According to rev-vdW-DF2, an adlayer of Cp on N/Ti-terminated TiN(100) (periodic surface cell of 1.07 square nanometres) (remark: a forced packing, past saturation) has a work function for an areal density of 4.7 adsorbates per nm² of 4.88 eV, an average Bader charge per adsorbate at a coverage of 4.7 nm⁻² of -0.47 e, a work function for an areal density of 5.6 adsorbates per nm² of 4.53 eV and an average Bader charge per adsorbate at a coverage of 5.6 nm⁻² of -0.37 e.